Computed values

transition-state theory on HSE06-D3(BJ)//r2SCAN+rVV10 with a ωB97M-V cluster correction gives the reaction GeH3Cl(g) → GeH3* + Cl* (dissociative adsorption) at two bonded surface atoms (bare Si and bare Si) on otherwise H-terminated Si(110) (cell cross-section 1.25 nm² parallel to the surface) (remark: r2SCAN+rVV10 missed its lab check on barriers) a log10 of the rate in s⁻¹ per unoccupied site for gas-phase reactant at 1 Torr crossing the barrier at 400 °C of 4.5, a log10 of the rate in s⁻¹ per unoccupied site for gas-phase reactant at 1 Torr crossing the barrier at 600 °C of 3.9, a log10 of the rate in s⁻¹ per unoccupied site for gas-phase reactant at 1 Torr crossing the barrier at 800 °C of 3.5, a log10 of the rate in s⁻¹ per unoccupied site for gas-phase reactant at 1 Torr crossing the barrier at 1000 °C of 3.3, a base-10 logarithm of the rate constant (s⁻¹) at 400 °C, with the adsorbed state as the initial state of 11.1 and a base-10 logarithm of the rate constant (s⁻¹) at 600 °C, with the adsorbed state as the initial state of 11.4. transition-state theory on r2SCAN+rVV10 gives the reaction O-HfCl3* + H2O2 → O-HfCl2(OOH)* + HCl (co-reactant's ligand exchange; following O-H* + HfCl4 → O-HfCl3* + HCl; the grafted Hf is bonded to one O and one OH of the surface) on hydroxylated α-cristobalite SiO2(101) with 4.9 single silanols per nm² (cell cross-section 1.63 nm² parallel to the surface) (remark: this method missed its lab check on barriers; the products lie above the transition state) a log10 of the rate in s⁻¹ per unoccupied site for gas-phase reactant at 1 Torr crossing the barrier at 200 °C of 2.2, a log10 of the rate in s⁻¹ per unoccupied site for gas-phase reactant at 1 Torr crossing the barrier at 300 °C of 1.8, a log10 of the rate in s⁻¹ per unoccupied site for gas-phase reactant at 1 Torr crossing the barrier at 400 °C of 1.5, a base-10 logarithm of the rate constant (s⁻¹) at 100 °C, with the adsorbed state as the initial state of 1.1, a base-10 logarithm of the rate constant (s⁻¹) at 200 °C, with the adsorbed state as the initial state of 3.4 and a base-10 logarithm of the rate constant (s⁻¹) at 300 °C, with the adsorbed state as the initial state of 4.8. transition-state theory on rev-vdW-DF2//r2SCAN+rVV10 gives the etch step (*Si)2(*SiH)Ge(OH) + H2O(g) → (*Si)2Ge(OH)2 + *SiH2 (H2O breaking the Ge-Si dimer bond) on (2×1)-reconstructed Si0.5Ge0.5(100) surface with each dimer atom terminated by one hydrogen atom (site: Ge, initial bonds: O 1.81 Å, Si 2.40 Å, Si 2.42 Å, Si 2.46 Å, bond broken: 2.46 Å, cell area: 1.22 nm²) (remark: r2SCAN+rVV10 missed its lab check on barriers; one random arrangement of the alloy) a log10 of the forward rate per vacant site (s⁻¹) from the gas at a reactant partial pressure of 1 Torr and 25 °C of -13.5, a log10 of the forward rate per vacant site (s⁻¹) from the gas at a reactant partial pressure of 1 Torr and 250 °C of -6.7, a log10 of the forward rate per vacant site (s⁻¹) from the gas at a reactant partial pressure of 1 Torr and 600 °C of -3.0, a log10 of the forward rate constant (s⁻¹) at 25 °C, starting from the adsorbed reactant of -10.9, a log10 of the forward rate constant (s⁻¹) at 250 °C, starting from the adsorbed reactant of -1.2 and a log10 of the forward rate constant (s⁻¹) at 600 °C, starting from the adsorbed reactant of 3.9.